Computed values

formula; system; functional; remark; frozen-fragment dissociation energy for loss of neutral HfCl2 [eV]
reconstructed clean m-HfO2(001) surface, subsequently with O exchanged for 2 Cl (5.7 per nm²); recoil ejection of HfCl2 from the surface, kick along the outward surface normal applied to HfCl2 as a unit, 1 Hf-O and 2 Hf-Cl surface bonds, Hf 1.98 Å beneath the topmost atom, 1.06 nm² supercell, T = 0 K; r2SCAN+rVV10 on r2SCAN geometries; not checked against measurements; 11.90